Calculated properties

[r²SCAN+rVV10] RbMnSbTe3 (P21/m): electron occupation of the 5p subshell per antimony atom = 2.6, electron occupation of the 5s subshell per tellurium atom = 1.8, occupied Te 5s band centre relative to the VBM = -10.65 eV, electron occupation of the 5p subshell per tellurium atom = 4.7, occupied Te 5p band centre relative to the VBM = -2.05 eV
[r2SCAN] orthorhombic Ti2PtCu3 (Fddd, No. 70): R at λ = 450 nm = 48 %, R at λ = 550 nm = 52 %, R at λ = 633 nm = 52 %, R at λ = 650 nm = 52 %